| Formula | System | Theory | Remark | Infrared intensity lost (per cell, as that of one line of the same height) [km/mol] |
|---|---|---|---|---|
| monoclinic HfO₂(001) surface after amination, with 3.8 bridging NH₂ per nm² and 3.8 bridging OH per nm² | loss peak (mostly the antisymmetric N-H stretch of NH2 bonded to two Hf) in the infrared difference spectrum (after less before, reacting groups only, field normal to the surface, 20 cm-1 line width) of the step N-H* + HfCl4 → N-HfCl3* + HCl, 1.1 nm² cell | r²SCAN+rVV10 | not checked against measurements; the product may have lower forms | 3.8 |
| hydroxylated α-Al2O3(0001), with 15.3 bridging OH per nm² | loss peak (mostly the antisymmetric deformation of CH3 bonded to Si) in the infrared difference spectrum (after less before, reacting groups only, field normal to the surface, 20 cm-1 line width) of the step O-SiMe3* + AlMe3 → O-AlMe2* + SiMe4 (earlier: SiMe3(NMe2) binds at O-H and loses NMe2 as HNMe2), 1.4 nm² cell | r²SCAN+rVV10 | not checked against measurements; the product may have lower forms | 9.1 |